First-principles data

Formula, Space group, Functional, Volume [Å³/atom]
thorium rhodium phosphide ThRhP, P6₃/mmc, DFT-r2SCAN, 20
intermetallic MnAl₃, I4/mmm, DFT-r2SCAN, 15
CaCdPH, P6₃mc, DFT-r2SCAN, 19
Rb3As5O9, P31m, DFT-r2SCAN, 21
intermetallic Ca₂MgAl₃, R3̄m, DFT-r2SCAN, 23
MnFePt3, C2/c, DFT-r2SCAN, 15
LiCl2F8, C2/c, r2SCAN+rVV10, 13
K₃Nd(PO₄)₂, P2₁/m, DFT-r2SCAN, 14